Simulation summary

1. Co3 Fe12 Ni1 (Pm3̄m, no. 221): r2SCAN mixing energy relative to Fe₃Co and Fe₃Ni in the Fm3̄m structure -6.758 meV atom⁻¹, Poisson's ratio (Voigt–Reuss–Hill average) 0.278, longitudinal sound speed in the polycrystalline material 6.231 km s⁻¹, isotropic aggregate VS 3.453 km s⁻¹, ΘD (elastic) 507.8 K